First-principles data

α-quartz SiO2, interstitial F, charge 0, spin 1/2, about C1 symmetry, nucleus: Si with 4 O at 1.60 to 1.68 Å, 1.68 Å from the atom with the most spin by DD-PBE0 on HSE06 geometries → net spin on the atom (in its Voronoi cell) -0.004 electrons